First-principles data

crystal & symmetry & system & method & result \\
\hline
NaCl-type cadmium selenide & - & ε = +3.6% along [111], all other strain components zero & GGA-PBE & average nearest-neighbor distance ⟨d_NN⟩ 2.906 Å; smallest first-neighbour distance of selenium 2.906 Å; first-shell Se bond distance (max.) 2.906 Å \\
IrCu & R-3m & started as CuPt type & r²SCAN & near-Fermi-level density of states (DOS, window half-width ≈ 0.2 eV) 1.105 states/eV per atom; average band velocity magnitude at E_F 3.834 10⁵ m/s \\
ordered Mg0.6Zn0.4O & R-3m, no. 166 & - & rigid-ion Morse (force field) & bulk modulus B 177 GPa \\
Sc3InGaN5 & Cm & -1.2% biaxial strain in the (001) plane & GGA-PBEsol & volume per atom 11.0 A^3/atom \\
Cu2FeSiTe4 & Fmm2, no. 42 & +0.8% (001) biaxial strain & PBE+U & net spin moment 0.00 μB per atom \\
rock-salt LaP & Fm-3m & -3% biaxial strain in the (001) plane & PBE+D3(BJ) & strain-induced change in total energy 34.31 meV/atom; average in-plane stress (tensile positive) -7.282 GPa \\
Mg4HfTiO8 & P2221, no. 17 & +2.4% (001) biaxial strain & GGA-PBEsol & volume per atom 11.4 A^3/atom \\
Mn3Ni3SbP2 & P-6, no. 174 & - & GGA-PBE & theoretical density 7.598 g/cm^3; average nearest-neighbor distance ⟨d_NN⟩ 2.352 Å; lattice parameter along the a axis 6.124 Å; c 3.530 Å; mean bond length between the Sb site and its 3 nearest neighbours 2.433 Å \\